Calculated properties

- Ca2 Ga1 Ge1 (Amm2, No. 38): G0W0@r²SCAN hot-electron lifetime at 2 eV (G0W0) 5.4 fs, G0W0 electron inelastic mean free path at 2 eV 2.7 nm, G0W0 electron inelastic mean free path at 5 eV 0.5 nm, G0W0 hole lifetime at 2 eV 2.8 fs, hole λ_inel (2 eV, G₀W₀) 1.4 nm
- Ta2SiC (P63/mmc): G0W0@r²SCAN hot-electron lifetime at 2 eV (G0W0) 11.2 fs, G0W0 electron inelastic mean free path at 2 eV 6.5 nm, G0W0 electron inelastic mean free path at 5 eV 1.0 nm, G0W0 hole lifetime at 2 eV 9.0 fs, hole λ_inel (2 eV, G₀W₀) 5.3 nm
- Pt3Te2 (R32): G0W0@r²SCAN hot-electron lifetime at 2 eV (G0W0) 10.1 fs, G0W0 electron inelastic mean free path at 2 eV 4.8 nm, G0W0 electron inelastic mean free path at 5 eV 1.4 nm, G0W0 hole lifetime at 2 eV 11.0 fs, hole λ_inel (2 eV, G₀W₀) 2.4 nm
- C15 CaPt2 (Fd-3m, No. 227): G0W0@r²SCAN hot-electron lifetime at 2 eV (G0W0) 7.3 fs, G0W0 electron inelastic mean free path at 2 eV 3.5 nm, G0W0 electron inelastic mean free path at 5 eV 1.07 nm, G0W0 hole lifetime at 2 eV 6.6 fs, hole λ_inel (2 eV, G₀W₀) 1.9 nm
- Si1 W1 (Cmcm, No. 63): G0W0@r²SCAN hot-electron lifetime at 2 eV (G0W0) 8.4 fs, G0W0 electron inelastic mean free path at 2 eV 4.1 nm, G0W0 electron inelastic mean free path at 5 eV 1.4 nm, G0W0 hole lifetime at 2 eV 6.3 fs, hole λ_inel (2 eV, G₀W₀) 2.5 nm
- SrRh4Si3 (P4/mmm): G0W0@r²SCAN hot-electron lifetime at 2 eV (G0W0) 8.9 fs, G0W0 electron inelastic mean free path at 2 eV 4.3 nm, G0W0 electron inelastic mean free path at 5 eV 1.3 nm, G0W0 hole lifetime at 2 eV 6.3 fs, hole λ_inel (2 eV, G₀W₀) 1.7 nm
- Ca1 Cu1 Rh1 (Pnma, No. 62), start: r²SCAN: G0W0@r²SCAN hot-electron lifetime at 2 eV (G0W0) 5.3 fs, G0W0 electron inelastic mean free path at 2 eV 2.2 nm, G0W0 hole lifetime at 2 eV 1.7 fs, hole λ_inel (2 eV, G₀W₀) 0.2 nm, G0W0 electron inelastic mean free path at 5 eV 0.59 nm
- Pt2Si (I4/mmm): G0W0@r²SCAN hot-electron lifetime at 2 eV (G0W0) 9.4 fs, G0W0 electron inelastic mean free path at 2 eV 11.0 nm, G0W0 electron inelastic mean free path at 5 eV 2.3 nm, G0W0 hole lifetime at 2 eV 14.3 fs, hole λ_inel (2 eV, G₀W₀) 9.7 nm
- Ca3Au2Bi2 (Cmmm): G0W0@r²SCAN hot-electron lifetime at 2 eV (G0W0) 11.3 fs, G0W0 electron inelastic mean free path at 2 eV 4.6 nm, G0W0 electron inelastic mean free path at 5 eV 0.6 nm, G0W0 hole lifetime at 2 eV 5.5 fs, hole λ_inel (2 eV, G₀W₀) 3.4 nm
- B2 Ti1 W1 (Amm2, No. 38): G0W0@r²SCAN hot-electron lifetime at 2 eV (G0W0) 12.38 fs, G0W0 electron inelastic mean free path at 2 eV 6.6 nm, G0W0 electron inelastic mean free path at 5 eV 0.9 nm, G0W0 hole lifetime at 2 eV 15.4 fs, hole λ_inel (2 eV, G₀W₀) 4.7 nm
- In3 S2 Se2 (C2/m, No. 12), start: r²SCAN: G0W0@r²SCAN hot-electron lifetime at 2 eV (G0W0) 4.7 fs, G0W0 electron inelastic mean free path at 2 eV 2.0 nm, G0W0 hole lifetime at 2 eV 14.5 fs, hole λ_inel (2 eV, G₀W₀) 4.6 nm, G0W0 electron inelastic mean free path at 5 eV 1.3 nm
- RuZn (P4/nmm): G0W0@r²SCAN hot-electron lifetime at 2 eV (G0W0) 5.0 fs, G0W0 electron inelastic mean free path at 2 eV 4.3 nm, G0W0 electron inelastic mean free path at 5 eV 2.0 nm, G0W0 hole lifetime at 2 eV 8.0 fs, hole λ_inel (2 eV, G₀W₀) 2.9 nm
- half-Heusler MgPdSb: G0W0@r²SCAN hot-electron lifetime at 2 eV (G0W0) 11.6 fs, G0W0 electron inelastic mean free path at 2 eV 6.1 nm, G0W0 electron inelastic mean free path at 5 eV 2.5 nm, G0W0 hole lifetime at 2 eV 4.9 fs, hole λ_inel (2 eV, G₀W₀) 3.0 nm
- ordered Ba0.5Sr0.5 (Cmmm, No. 65): G0W0@r²SCAN hot-electron lifetime at 2 eV (G0W0) 2.04 fs, G0W0 electron inelastic mean free path at 2 eV 0.9 nm, G0W0 electron inelastic mean free path at 5 eV 0.3 nm, G0W0 hole lifetime at 2 eV 1.2 fs, hole λ_inel (2 eV, G₀W₀) 0.7 nm
- Ag2 Te3 (Fdd2, No. 43): G0W0@r²SCAN hot-electron lifetime at 2 eV (G0W0) 6.3 fs, G0W0 electron inelastic mean free path at 2 eV 4.0 nm, G0W0 electron inelastic mean free path at 5 eV 1.64 nm, G0W0 hole lifetime at 2 eV 4.0 fs, hole λ_inel (2 eV, G₀W₀) 1.9 nm
- N3 Nb2 (Pnma, No. 62): G0W0@r²SCAN hot-electron lifetime at 2 eV (G0W0) 6.6 fs, G0W0 electron inelastic mean free path at 2 eV 1.7 nm, G0W0 electron inelastic mean free path at 5 eV 0.5 nm, G0W0 hole lifetime at 2 eV 9.1 fs, hole λ_inel (2 eV, G₀W₀) 2.4 nm
- Be2 Zr1 (P6/mmm, No. 191): G0W0@r²SCAN hot-electron lifetime at 2 eV (G0W0) 4.2 fs, G0W0 electron inelastic mean free path at 2 eV 2.5 nm, G0W0 electron inelastic mean free path at 5 eV 1.0 nm, G0W0 hole lifetime at 2 eV 1.9 fs, hole λ_inel (2 eV, G₀W₀) 1.1 nm
- Al2 Au1 Sc1 (Cmcm, No. 63): G0W0@r²SCAN hot-electron lifetime at 2 eV (G0W0) 3.9 fs, G0W0 electron inelastic mean free path at 2 eV 0.8 nm, G0W0 electron inelastic mean free path at 5 eV 0.7 nm, G0W0 hole lifetime at 2 eV 7.8 fs, hole λ_inel (2 eV, G₀W₀) 4.4 nm
- Cu3 Ge1 Li2 (R-3m, No. 166): G0W0@r²SCAN hot-electron lifetime at 2 eV (G0W0) 9.1 fs, G0W0 electron inelastic mean free path at 2 eV 7.8 nm, G0W0 electron inelastic mean free path at 5 eV 2.2 nm, G0W0 hole lifetime at 2 eV 13.4 fs, hole λ_inel (2 eV, G₀W₀) 4.3 nm
- Ru4 Si1 Ti3 (R-3m, No. 166): G0W0@r²SCAN (remark: a lower bound) hot-electron lifetime at 2 eV (G0W0) 32.9 fs, G0W0 electron inelastic mean free path at 2 eV 5.5 nm, G0W0 hole lifetime at 2 eV 32.9 fs, hole λ_inel (2 eV, G₀W₀) 8.4 nm
- tetragonal NbRu, start: r²SCAN: G0W0@r²SCAN hot-electron lifetime at 2 eV (G0W0) 3.3 fs, G0W0 electron inelastic mean free path at 2 eV 2.1 nm, G0W0 hole lifetime at 2 eV 10.6 fs, hole λ_inel (2 eV, G₀W₀) 5.7 nm, G0W0 electron inelastic mean free path at 5 eV 1.1 nm
- parkerite-type Rh3Bi2S2: G0W0@r²SCAN hot-electron lifetime at 2 eV (G0W0) 6.7 fs, G0W0 electron inelastic mean free path at 2 eV 2.5 nm, G0W0 electron inelastic mean free path at 5 eV 1.9 nm, G0W0 hole lifetime at 2 eV 4.2 fs, hole λ_inel (2 eV, G₀W₀) 0.64 nm
- Sb2 Ta1 Ti2 (P4/mbm, No. 127), start: r²SCAN: G0W0@r²SCAN hot-electron lifetime at 2 eV (G0W0) 3.22 fs, G0W0 electron inelastic mean free path at 2 eV 0.7 nm, G0W0 hole lifetime at 2 eV 4.8 fs, hole λ_inel (2 eV, G₀W₀) 1.4 nm, G0W0 electron inelastic mean free path at 5 eV 0.4 nm
- NiAs-type ScTe: G0W0@r²SCAN hot-electron lifetime at 2 eV (G0W0) 1.52 fs, G0W0 electron inelastic mean free path at 2 eV 0.4 nm, G0W0 electron inelastic mean free path at 5 eV 0.6 nm, G0W0 hole lifetime at 2 eV 15.9 fs, hole λ_inel (2 eV, G₀W₀) 7.2 nm
- HfZr3O (P-1), start: r²SCAN: G0W0@r²SCAN hot-electron lifetime at 2 eV (G0W0) 4.8 fs, G0W0 electron inelastic mean free path at 2 eV 1.3 nm, G0W0 hole lifetime at 2 eV 3.1 fs, hole λ_inel (2 eV, G₀W₀) 0.6 nm, G0W0 electron inelastic mean free path at 5 eV 0.3 nm
- As2 Nb1 Ni1 (Pnma, No. 62): G0W0@r²SCAN hot-electron lifetime at 2 eV (G0W0) 8.2 fs, G0W0 electron inelastic mean free path at 2 eV 2.25 nm, G0W0 electron inelastic mean free path at 5 eV 0.6 nm, G0W0 hole lifetime at 2 eV 6.2 fs, hole λ_inel (2 eV, G₀W₀) 0.7 nm
- Al3 Ni4 Ta1 (R-3m, No. 166): G0W0@r²SCAN hot-electron lifetime at 2 eV (G0W0) 5.9 fs, G0W0 electron inelastic mean free path at 2 eV 2.5 nm, G0W0 electron inelastic mean free path at 5 eV 1.5 nm, G0W0 hole lifetime at 2 eV 5.3 fs, hole λ_inel (2 eV, G₀W₀) 0.6 nm
- Sb3Te2 (R-3m): G0W0@r²SCAN hot-electron lifetime at 2 eV (G0W0) 13.0 fs, G0W0 electron inelastic mean free path at 2 eV 10.7 nm, G0W0 electron inelastic mean free path at 5 eV 2.0 nm, G0W0 hole lifetime at 2 eV 5.0 fs, hole λ_inel (2 eV, G₀W₀) 3.6 nm
- Ti3Ni4Zn (R-3m), start: r²SCAN: G0W0@r²SCAN hot-electron lifetime at 2 eV (G0W0) 3.3 fs, G0W0 electron inelastic mean free path at 2 eV 0.6 nm, G0W0 hole lifetime at 2 eV 5.2 fs, hole λ_inel (2 eV, G₀W₀) 0.6 nm, G0W0 electron inelastic mean free path at 5 eV 0.8 nm
- Co2 Ga3 Y1 (P6/mmm, No. 191), start: r²SCAN: G0W0@r²SCAN hot-electron lifetime at 2 eV (G0W0) 5.3 fs, G0W0 electron inelastic mean free path at 2 eV 1.64 nm, G0W0 hole lifetime at 2 eV 3.0 fs, hole λ_inel (2 eV, G₀W₀) 0.2 nm, G0W0 electron inelastic mean free path at 5 eV 0.6 nm
- Bi1 In1 Sr1 (P4/nmm, No. 129), start: r²SCAN: G0W0@r²SCAN hot-electron lifetime at 2 eV (G0W0) 7.0 fs, G0W0 electron inelastic mean free path at 2 eV 5.7 nm, G0W0 hole lifetime at 2 eV 1.2 fs, hole λ_inel (2 eV, G₀W₀) 0.5 nm, G0W0 electron inelastic mean free path at 5 eV 1.5 nm
- Cu1 Ni1 Sc1 (Pnma, No. 62), start: r²SCAN: G0W0@r²SCAN hot-electron lifetime at 2 eV (G0W0) 5.6 fs, G0W0 electron inelastic mean free path at 2 eV 1.1 nm, G0W0 hole lifetime at 2 eV 5.6 fs, hole λ_inel (2 eV, G₀W₀) 0.5 nm, G0W0 electron inelastic mean free path at 5 eV 0.348 nm